Simulation summary

* N2OTa2 [Pnma, No. 62]: DFT (r2SCAN) cell volume per atom 10.0 Å3/atom
* O2SnTi [P21/m, No. 11]: r2SCAN+U+rVV10 cell volume per atom 15.2 Å3/atom
* As4Ba2Fe3Ir [C222, No. 21]: DFT (r2SCAN) cell volume per atom 21.1 Å3/atom
* Ir2Mn4Si [Pmmm, No. 47]: DFT (r2SCAN) cell volume per atom 14.5 Å3/atom